First-principles data

the gas-phase reaction Ir(Me-amd)(CO)$_{2}$ + NH$_{2}$ → Ir(CH$_{3}$NC(CH$_{3}$)NCH$_{2}$)(CO)$_{2}$ + NH$_{3}$ (Me-amd: N,N'-dimethylacetamidinate) was studied in r2SCAN-D4//ωB97X-D3(BJ) (remark: the same calculation in ωB97M-V missed its lab check on activation energies), where its enthalpy barrier at 298 K with respect to the free reactants on the doublet potential energy surface equals -43.7 kJ mol⁻¹.

Within PW6B95-D3(BJ)//ωB97X-D3(BJ), the gas-phase protolysis TaH3Cp2 + PH3 → TaH2(PH2)Cp2 + H2 (remark: the same calculation in ωB97M-V missed its lab check on activation energies) is found to have a 298 K activation enthalpy for the singlet channel measured from the separated-reactant asymptote of 152.8 kJ mol⁻¹.

Within PW6B95-D3(BJ)//ωB97X-D3(BJ), the reaction of WH$_{2}$Br$_{3}$ with H$_{2}$ to form WH$_{3}$Br$_{2}$ and HBr in the gas phase (remark: the same calculation in ωB97M-V missed its lab check on activation energies; the saddle lies below the separated products; strong spin-orbit coupling is left out) is found to have an enthalpy barrier at 298 K with respect to the free reactants on the doublet potential energy surface of 104.9 kJ mol⁻¹.

the gas-phase oxidative addition of N$_{2}$H$_{4}$ to Ir(CH$_{2}$CHCH$_{2}$)(CO)$_{3}$ to form Ir(CH$_{2}$CHCH$_{2}$)(NH$_{2}$)$_{2}$(CO)$_{3}$ was studied in r2SCAN-D4//ωB97X-D3(BJ) (remark: the same calculation in ωB97M-V missed its lab check on activation energies), where its 298 K activation enthalpy for the singlet channel measured from the separated-reactant asymptote equals 221.1 kJ mol⁻¹.

the gas-phase reaction of Zr(N(CH$_{3}$)$_{2}$)4 with SiH$_{4}$ to form Zr(N(CH$_{3}$)$_{2}$)3(SiH$_{3}$) and HN(CH$_{3}$)$_{2}$ was studied in PW6B95-D3(BJ)//ωB97X-D3(BJ) (remark: not checked against measurements), where its 298 K activation enthalpy for the singlet channel measured from the separated-reactant asymptote equals 99.3 kJ mol⁻¹.

the gas-phase protolysis Ir(acac)3 + HI → Ir(acac)2I + Hacac (Hacac: acetylacetone (enol), acac: acetylacetonate) was studied in PBE0-D3(BJ)//ωB97X-D3(BJ) (remark: the same calculation in ωB97M-V missed its lab check on activation energies), where its 298 K activation enthalpy for the singlet channel measured from the separated-reactant asymptote equals 87.5 kJ mol⁻¹.

Within PW6B95-D3(BJ)//ωB97X-D3(BJ), the gas-phase protolysis HfH2(CH3O)2 + H2 → HfH3(CH3O) + CH3OH (remark: the same calculation in ωB97M-V missed its lab check on activation energies; the saddle lies below the separated products) is found to have a 298 K activation enthalpy for the singlet channel measured from the separated-reactant asymptote of 140.7 kJ mol⁻¹.

Within PBE0-D3(BJ)//ωB97X-D3(BJ), the gas-phase protolysis Ti(N(CH3)2)3Cp + N2H4 → Ti(N(CH3)2)3(NH2NH) + CpH (remark: the same calculation in ωB97M-V missed its lab check on activation energies; part of the path wasn't followed, so the barrier may be higher) is found to have a 298 K activation enthalpy for the singlet channel measured from the separated-reactant asymptote of 62.9 kJ mol⁻¹.